Computed values

amorphous SiO2 with 4.1 Si-CH3 per nm², reaction Hf(NEtMe)4 → Hf(NEtMe)3* + NEtMe* (opening one of the surface's Si-O bonds; Hf(NEtMe)4 = tetrakis(ethylmethylamido)hafnium), 1.45 nm² cell, gas at 10 Pa / transition-state theory on rev-vdW-DF2//r2SCAN+rVV10 (remark: this method missed its lab check on sticking probabilities; a lower path may exist; may include the release of crowding strain; one patch of a glass that a learned potential made; the saddle covers only part of the step; the slab may have a lower form) / Arrhenius parameter Ea for the rate constant from the adsorbed state at 250 °C 1.76 eV / log k (base 10, k in s⁻¹) for the surface reaction from the adsorbed state at 250 °C -9.8 / log10 of the rate constant of the reverse reaction in s⁻¹ at 250 °C -3.6 / log10 of the reactive sticking probability at 250 °C -22.6
2×1 reconstruction of Si(100) with one OH and one H coadsorbed on each dimer and OH at the same end of every dimer in a row, reaction Ru(tmm)(CO)3 → Ru(tmm)(CO)2* + CO (Ru(tmm)(CO)3 = tricarbonyl(trimethylenemethane)ruthenium), 1.18 nm² cell, gas at 10 Pa / transition-state theory on optB88-vdW//r2SCAN+rVV10 (remark: r2SCAN+rVV10 missed its lab check on sticking probabilities) / log10 of the net rate per site in s⁻¹ at 150 °C, ignoring competing reactions -12.3 / log10 of the net rate per site in s⁻¹ at 250 °C, ignoring competing reactions -10.0 / log10 of the net rate per site in s⁻¹ at 350 °C, ignoring competing reactions -8.4 / log10 of the net rate per site in s⁻¹ at 450 °C, ignoring competing reactions -7.3